DFT results

Ba2SrPd2 (P4/mbm) was studied in r2SCAN, where its lightness (L*) equals 75, its CIELAB red-green coordinate a* equals -5, its b* value equals 4 and its C*_ab equals 7. Within r2SCAN, PtPd4 (I4/m, tetragonal) is found to have a lightness (L*) of 88, a CIELAB red-green coordinate a* of 1, a b* value of 3 and a C*_ab of 3. LaB2C2 (P4/mbm) was studied in r2SCAN, where its lightness (L*) equals 56, its CIELAB red-green coordinate a* equals 7, its b* value equals 0.00 and its C*_ab equals 7. Ti2CuS4 (R-3m, rhombohedral) was studied in r2SCAN, where its lightness (L*) equals 68, its CIELAB red-green coordinate a* equals -1, its b* value equals 5 and its C*_ab equals 5.